Calculated properties

Sc2Ag2HfZrS8 in C2/m
functional: SCAN
remark: doubtful: it includes the strain energy of another functional's geometry
mixing energy relative to ScAgZrS$_4$ and ScAgHfS$_4$ in the Imma structure: 0.009 meV/atom